Computed values

P-for-Si substitution at the Ti(0001)/Si-terminated CoSi₂(111) CSL interface, area per solute 0.86 nm², surface cell ratio 7:12, relative rotation 10.9°, residual Ti strain -2.2% / -2.2%; PBEsol (remark: the same calculation in r2SCAN missed its lab check; an idealized interface, with no sites tried inside the Ti; the partner has distorted; the fracture surfaces are metastable; the interface was relaxed in a higher electronic state; the conductor would break within itself first); Rice-Wang change in cleavage work per impurity atom (negative when embrittling), impurity left on the CoSi₂ side of the cleaved interface -0.09 eV
B at the Σ3 (111)[1-10] symmetric tilt grain boundary in fcc Cu, one solute atom per 0.66 nm²; RPBE (remark: only its sign in r2SCAN was checked against measurements); Rice-Wang change in work of separation per solute atom, solute left in its as-cleaved position (negative if embrittling) -0.23 eV
germanium at the Σ5 (210)[001] symmetric tilt grain boundary in bcc molybdenum, one impurity atom per 0.89 nm²; RPBE (remark: only its sign in r2SCAN was checked against measurements); Rice-Wang change in work of separation per solute atom, solute left in its as-cleaved position (negative if embrittling) -1.17 eV
In at the Ta-terminated Cu(111)/B1-TaN(111) coincidence interface, area per solute 0.72 nm², supercell with 13:9 surface cells, rotation angle 13.9°, in-plane strains in TaN of -2.3% and -2.3%; r2SCAN (remark: this method missed its lab check; an idealized interface, with no sites tried inside the TaN; the partner has distorted; the conductor would break within itself first); Rice-Wang change in cleavage work per impurity atom (negative when embrittling), impurity left on the TaN side of the cleaved interface -0.87 eV; change in Griffith work of interfacial separation due to the solute, per unit area, solute on the TaN free surface after cleavage -0.19 J/m^2
Mo located at the Σ7 (0001) twist grain boundary of hcp Ru, one impurity atom per 1.33 nm²; PBEsol (remark: only its sign in r2SCAN was checked against measurements); Rice-Wang change in work of separation per solute atom, solute left in its as-cleaved position (negative if embrittling) 0.03 eV
interfacial C in the Cu(111)/Si₃N₄(0001) coincidence interface (beta polymorph of Si₃N₄), area per solute 0.50 nm², supercell with 9:1 surface cells, rotation angle 0°, in-plane strains in Si₃N₄ of -0.3% and -0.3%; r2SCAN (remark: this method missed its lab check; an idealized interface, with no sites tried inside the Si3N4; the conductor would break within itself first; the fracture surfaces are metastable; includes a transfer of charge that parted faces wouldn't have); Rice-Wang change in cleavage work per impurity atom (negative when embrittling), impurity left on the Si₃N₄ side of the cleaved interface -0.34 eV; change in Griffith work of interfacial separation due to the solute, per unit area, solute on the Si₃N₄ free surface after cleavage -0.11 J/m^2
S substituting for Ni at the (111) twin boundary in MnP-type NiSi, one solute atom per 1.14 nm²; r2SCAN (remark: not checked against measurements; the cut leaves faces that lie above the crystal's plain ones); free-surface minus interface segregation energy per solute atom (Rice-Wang, negative = embrittling), with the most stable site on either fracture surface -3.13 eV; segregation-induced change in ideal work of fracture per unit area, solute at its most stable site on either fracture surface -0.44 J/m^2; FS segregation energy of the solute from a substitutional site in bulk NiSi, minimum-energy site on either fracture surface (negative = bound) -4.82 eV
tin at the Σ5 (310)[001] symmetric tilt grain boundary in fcc rhodium, one impurity atom per 0.91 nm²; RPBE (remark: only its sign in r2SCAN was checked against measurements); free-surface minus interface segregation energy per solute atom (Rice-Wang, negative = embrittling), with the most stable site on either fracture surface -1.13 eV
C at the Mo(110)/TaN(0001) coincidence interface with N-terminated WC-type TaN, area per solute 1.05 nm², supercell with 15:14 surface cells, rotation angle 0.4°, in-plane strains in TaN of 1.4% and -0.7%; RPBE (remark: the same calculation in r2SCAN missed its lab check; an idealized interface, with no sites tried inside the TaN; the fracture surfaces are metastable); change in Griffith work of interfacial separation per solute atom (Rice-Wang, negative if embrittling), solute on the molybdenum fracture surface 0.06 eV
interstitial H at the coincidence interface of Al-terminated θ-CuAl2(001) with Ti(0001), area per solute 1.08 nm², surface cell ratio 3:15, relative rotation 15°, residual Ti strain 0.1% / -3.6%; RPBE (remark: the same calculation in r2SCAN missed its lab check; an idealized interface, with no sites tried inside the Ti; the partner has distorted; the interface was relaxed in a higher electronic state; the conductor would break within itself first); Rice-Wang change in cleavage work per impurity atom (negative when embrittling), impurity left on the CuAl₂ side of the cleaved interface 0.39 eV
S substituting for Co at the coincidence interface of Si-terminated CoSi2(111) with Si-terminated 3C-SiC(111), one solute atom per 1.10 nm², matched at 9:13 surface cells, rotated by 13.9°, SiC strained by 1.5% and 1.5%; r2SCAN (remark: this method missed its lab check; an idealized interface, with no sites tried inside the SiC); Rice-Wang change in cleavage work per impurity atom (negative when embrittling), impurity left on the CoSi₂ side of the cleaved interface -1.81 eV; change in Griffith work of interfacial separation due to the solute, per unit area, solute on the CoSi₂ free surface after cleavage -0.26 J/m^2
substitutional S on the Al site at the Σ3 (111)[11̄0] symmetric tilt grain boundary of CsCl-type IrAl, one impurity atom per 0.62 nm²; PBEsol (remark: not checked against measurements; the fracture surfaces are metastable); Rice-Wang change in work of separation per solute atom, solute left in its as-cleaved position (negative if embrittling) -2.04 eV
interfacial C in the Mo(110)/Si₃N₄(0001) coincidence interface (beta polymorph of Si₃N₄), area per solute 1.05 nm², supercell with 15:2 surface cells, rotation angle 19.5°, in-plane strains in Si₃N₄ of 3.6% and 1.5%; RPBE (remark: the same calculation in r2SCAN missed its lab check; an idealized interface, with no sites tried inside the Si3N4; the fracture surfaces are metastable; includes a transfer of charge that parted faces wouldn't have); Rice-Wang change in cleavage work per impurity atom (negative when embrittling), impurity left on the Si₃N₄ side of the cleaved interface 1.87 eV
O at the Cu/TiN coincidence phase boundary with (111) planes facing each other and N-terminated TiN, area per solute 0.66 nm², supercell with 4:3 surface cells, rotation angle 30°, in-plane strains in TiN of -2.4% and -2.4%; r2SCAN (remark: this method missed its lab check; an idealized interface, with no sites tried inside the TiN); change in Griffith work of interfacial separation per solute atom (Rice-Wang, negative if embrittling), solute on the copper fracture surface -1.48 eV; change in the Griffith work of interfacial separation due to the solute (solute on the Cu fracture surface) -0.36 J/m^2
Ta at the Mo(110)/Si-terminated 3C-SiC(111) coincidence interface, area per solute 0.84 nm², supercell with 6:5 surface cells, rotation angle 19.5°, in-plane strains in SiC of 2.3% and 0.2%; PBEsol (remark: the same calculation in r2SCAN missed its lab check; an idealized interface, with no sites tried inside the SiC; includes a transfer of charge that parted faces wouldn't have); Rice-Wang change in cleavage work per impurity atom (negative when embrittling), impurity left on the SiC side of the cleaved interface 2.76 eV
Nb segregated to the coincidence interface between Mo(001) and TiN(001), area per solute 0.79 nm², supercell with 8:9 surface cells, rotation angle 45°, in-plane strains in TiN of -0.7% and -0.7%; PBEsol (remark: the same calculation in r2SCAN missed its lab check; an idealized interface, with no sites tried inside the TiN); Rice-Wang change in cleavage work per impurity atom (negative when embrittling), impurity left on the TiN side of the cleaved interface 4.82 eV